| Crystal | Symmetry | System | Functional | Density of states within about 0.4 eV of the Fermi level [states/eV per atom] |
|---|---|---|---|---|
| hexagonal ZrO | P-62m, no. 189 | P_O, 1-in-18 replacement | HSE12 | 0.066 |
| Rh3ScY2 | P4/mmm, no. 123 | Mg_Sc, 1-in-4 replacement | DFT (PBEsol) | 0.426 |
| BiCuCaBaO5 | P4mm, no. 99 | V_Ca^{×}, 36-atom host supercell | optB88-vdW | 0.241 |
| MoYRa2O6 | Fm-3m, no. 225 | - | DFT (r2SCAN) | 0.416 |